Simulation summary

According to rev-vdW-DF2, bilayer α-In2Se3 (tetrahedral sides facing each other) sliding from AcBbA BcCaB to AcBbA CaAbC stacking (strain: -4% biaxial, stacking order: bottom → top, anions: uppercase) (remark: the same calculation in r2SCAN+rVV10 missed its lab check; a layer's own planes slip at some shifts, so it may keep its form only by symmetry; sensitive to the choice of valence shells) has a width of a shear stacking boundary according to the Frenkel-Kontorova model of 3.88 nm. According to optB86b-vdW, parallel bilayer MoS2 on the sliding pathway with initial state AbA BcB and final state AbA CaC (strain: +4% biaxial, stacking order: bottom → top, anions: uppercase) (remark: the same calculation in r2SCAN+rVV10 missed its lab check; sensitive to the choice of valence shells) has a width of a shear stacking boundary according to the Frenkel-Kontorova model of 3.38 nm.